Computed values

formula	symmetry	system	method	remark	result	lab value
AgCoMo6	Pm-3	(001) in-plane biaxial strain of +1.6%	DFT (PBEsol)	-	magnetic moment 0.17 μB/atom	-
Ca2CdZnO4	P4/mmm	-	SevenNet-l3i5 (machine-learned potential)	without LO-TO splitting	top zone-centre optical mode 417 1/cm	-
O3-CrKS2	-	in the ferromagnetic phase	DFT (r2SCAN)	-	largest on-site spin moment 3.097 μ_B	CrKS2 (R-3m): ordered moment = 3.04 μB (for Cr, powder neutron diffraction)
CdPbTe2	P4/mmm	under an applied pressure of 1.5 GPa	DFT (PBE)	-	average DOS within approximately ±0.2 eV of the Fermi level 0.227 states/eV per atom; average electron speed at the Fermi level 5.187 10⁵ m/s	-
SnNiCe	Pnma	-	DFT (PBEsol)	-	E − E(P63/mmc) -63.27 meV atom⁻¹	-
wurtzite CdO	P63mc	-	HSEsol	-	calculated Eg^dir 1.004 eV	CdO (rocksalt, Fm-3m): smallest direct gap = 2.3 eV (optical band gap)
Sn6Ni2Co	I4/mmm	(001) in-plane biaxial strain of -2.4%	WC	-	average DOS within approximately ±0.2 eV of the Fermi level 0.367 states/eV per atom; elastic strain energy 13.46 meV atom⁻¹; average in-plane stress (σxx + σyy)/2 (tensile > 0) -4.672 GPa	-
spinel Hf3N4	-	-	DFT (PBEsol)	without LO-TO splitting	top zone-centre optical mode 805 1/cm	-